PtSeTe in P3m1 (P3m1 chemical order, 75% hetero-pairs) was studied in r2SCAN+rVV10 (remark: doubtful: it includes the strain energy of another functional's geometry), where its ΔE relative to the P-3m1 ordered structure (50% unlike pairs) equals -6.720 meV/atom.

Within PET-OMat-S (machine-learned potential), Mo$_{2}$Fe in P-3m1 (P-3m1 chemical order, 42% hetero-pairs) is found to have a ΔE relative to the P-3m1 ordered structure (50% unlike pairs) of -24.92 meV/atom.